Calculated properties

Q: What does r²SCAN+rVV10 give for the band of the C-H stretch of CH2 bonded to three Ru (the higher in wavenumber of 2 such; one mode per cell) at the reacting site after the step Me* → CH2* + H* (earlier: Me is adsorbed alone) on bare Ru(0001) (1.0 nm² cell) (remark: the product may have lower forms)?
A: The d<sub>avg</sub> of the bonds involved in the stretching mode is 1.097 angstrom and the Cartesian IFC between the bonded atoms in the bond direction is 30.2 eV/Å².

Q: What does r²SCAN+rVV10 give for the band of the umbrella of CH3 bonded to O (one mode per cell) at the reacting site before the step OMe* + H* → MeOH (earlier: MeOH dissociates at a bond to H) on uncovered (110) face of molybdenum (1.1 nm² cell) (remark: not checked against measurements)?
A: The IR intensity per cell from the dynamic dipole normal to the surface is 3.5 km/mol.